Simulation summary

1. NbNiGe [P-62m]: r²SCAN density ρ 8.741 g cm⁻³, average nearest-neighbour interatomic distance 2.486 Å, lattice parameter a 6.287 Å, cell length c 3.733 Å, shortest Ni–X distance (X any atom) 2.410 Å
2. orthorhombic Al3CuPtRu [Pmm2, orthorhombic]: r²SCAN density ρ 7.556 g cm⁻³, average nearest-neighbour interatomic distance 2.470 Å, lattice parameter a 3.987 Å, length of lattice vector b 3.995 Å, cell length c 6.080 Å, mean bond length between the Ru site and its 10 nearest neighbours 2.748 Å
3. trigonal OZn [P3m1, trigonal]: r²SCAN density ρ 5.725 g cm⁻³, average nearest-neighbour interatomic distance 1.971 Å, lattice parameter a 3.226 Å, cell length c 20.95 Å, mean bond length between the O site and its 4 nearest neighbours 1.972 Å; vs experiment: OZn (phase not stated): density 5.68 g/cm³ (single crystal, hexagonal, class 6mm)
4. orthorhombic RuTi3 [Immm, orthorhombic]: r²SCAN density ρ 6.482 g cm⁻³, average nearest-neighbour interatomic distance 2.613 Å, lattice parameter a 3.099 Å, length of lattice vector b 4.483 Å, cell length c 9.023 Å, first-shell ⟨d⟩ at the Ti site 2.879 Å
5. cubic RhSnZn [F-43m, cubic]: r²SCAN density ρ 8.496 g cm⁻³, average nearest-neighbour interatomic distance 2.631 Å, lattice parameter a 6.077 Å, mean bond length between the Rh site and its 8 nearest neighbours 2.631 Å
6. Ti3Ge [Pm-3n]: r²SCAN density ρ 5.619 g cm⁻³, average nearest-neighbour interatomic distance 2.593 Å, lattice parameter a 5.037 Å, mean bond length between the Ge site and its 12 nearest neighbours 2.816 Å
7. trigonal ordered Ga0.5Al0.5N [P3m1, trigonal]: GGA-PBEsol density ρ 4.731 g cm⁻³, average nearest-neighbour interatomic distance 1.910 Å, lattice parameter a 3.148 Å, cell length c 5.100 Å, mean bond length between the Ga site and its 4 nearest neighbours 1.942 Å
8. hexagonal SnZnZr6 [P-6m2, hexagonal]: GGA-PBEsol density ρ 7.309 g cm⁻³, average nearest-neighbour interatomic distance 3.036 Å, lattice parameter a 6.149 Å, cell length c 5.075 Å, mean bond length between the Zn site and its 12 nearest neighbours 3.077 Å